orthorhombic ReFeB2 (rhenium iron boride) in #38; TM; average volume per atom: 9.0 Å³ per atom